MgKBO3 (P213)
functional: r2SCAN meta-GGA
phonon cutoff frequency: 1393 1/cm
maximum longitudinal phonon frequency at the Gamma point: 1393 1/cm
⟨ωph⟩: 465 1/cm
θD (from mean phonon frequency): 892 K
largest phonon band gap: 364 1/cm
zero-point vibrational energy (ZPVE): 86.4 meV atom⁻¹

magnesium dioxide (MgO2) (Pa-3)
functional: r2SCAN meta-GGA
rms vibrational amplitude of magnesium along a single axis at T = 298 K: 0.068 Å
rms vibrational amplitude of oxygen along a single axis at T = 298 K: 0.070 Å